DFT results

Ti2WNi (P4/mmm) by HSEsol (remark: without LO-TO splitting) -> top zone-centre optical mode 330 cm-1